## manganese(II) chromite (MnCr2O4) in Fd-3m
MS2 results
max. atomic spin moment ms: 4.351 μ_B

## ordered Sc0.75Ga0.25N in Fmmm
PET-OMat-S (machine-learned potential) results
heat of formation: -1.45 eV/atom